Calculated properties

hydroxyl-terminated α-Al2O3(0001) at a bridging OH coverage of 15.3 nm⁻², Al atom (bonded to 3 O and Al of the surface) of the adsorbed product of the step O-H* + (O)2AlEt* → (O)3Al* + C2H6 (earlier: AlEt3 monomer binds at O-H and loses Et as C2H6, then the grafted group loses Et as C2H6 to another O-H), θ = 0.73 nm⁻² by HSE06 ΔSCF on r2SCAN+rVV10 geometries (remark: its lab check passed, but had no case like this; its calibration, in a metal, may not carry over; the product may have lower forms) -> binding energy E_b of the aluminum 2p3/2 level with respect to the vacuum level of the surface without adsorbates (calibrated to one measured line) 77.37 eV
α-cristobalite SiO2(101) with 4.9 NH2 per nm², Al atom (in AlCl2; bonded to 2 Cl, and to 2 N of the surface) of the adsorbed product of the step N-H* + AlCl3 → N-AlCl2* + HCl, coverage 0.61 per nm² by r2SCAN ΔSCF on r2SCAN+rVV10 geometries (remark: its lab check passed, but had no case like this; one of several forms of this termination; the surface is metastable, as it has a lower form; its calibration, in a metal, may not carry over; the product may have lower forms) -> binding energy E_b of the aluminum 2p3/2 level with respect to the vacuum level of the surface without adsorbates (calibrated to one measured line) 78.97 eV
bare Al(111), surface Al atom (bonded to 8 Al, and to Ru of the adsorbate; 0.1 Å below the adsorbate-free surface's top heavy atom; one of 2 alike) beside the adsorbed product of the step RuCp2 → Ru(C5H5)* + C5H5*, coverage 0.91 per nm² by PBEsol ΔSCF on r2SCAN+rVV10 geometries (remark: its lab check passed, but had no case like this; the product may have lower forms) -> BE(Al 2p3/2) relative to the Fermi edge with single-line experimental calibration 72.25 eV, Al 2p3/2 core-level shift with respect to the substrate line -0.39 eV
bare Cu2O (111) substrate, Al atom (in C4H10AlO; bonded to O and C, and to 2 O of the surface) of reacted AlMe2(OiPr) (split into C4H10AlO (on Cu and O) and CH3 (on O)), θ = 0.81 nm⁻² by r2SCAN ΔSCF on r2SCAN+rVV10 geometries (remark: its lab check passed, but had no case like this; another termination may be more stable; the surface is metastable, as it has a lower form; includes a rearrangement of the slab; its calibration, in a metal, may not carry over; other products may be lower) -> binding energy E_b of the aluminum 2p3/2 level with respect to the vacuum level of the surface without adsorbates (calibrated to one measured line) 78.46 eV
bare AlN (10-10) substrate, surface Al atom (bonded to 3 N, and to F of the adsorbate; level with the adsorbate-free surface's top heavy atom; one of 2 alike) beside reacted XeF2 (split into Xe (on Al) and 2 × F (on Al)), θ = 1.08 nm⁻² by HSE06 ΔSCF on r2SCAN+rVV10 geometries (remark: its lab check passed, but had no case like this; its calibration, in a metal, may not carry over; other products may be lower; less sure, as electrons probably drifted into a level that the hole pulls down) -> binding energy E_b of the aluminum 2p3/2 level with respect to the vacuum level of the surface without adsorbates (calibrated to one measured line) 78.07 eV
clean (010)-oriented NiSi surface (Pnma convention, b shorter than a and c), Al atom (bonded to O and 2 C, and to 2 Ni of the surface) of intact adsorbed AlMe2(OiPr), θ = 0.44 nm⁻² by PBEsol ΔSCF on r2SCAN+rVV10 geometries (remark: its lab check passed, but had no case like this; the thin slab distorts; the surface is metastable, as it has a lower form; its calibration, in a metal, may not carry over; at best metastable, as a reacted form is lower) -> BE(Al 2p3/2) relative to the Fermi edge with single-line experimental calibration 73.08 eV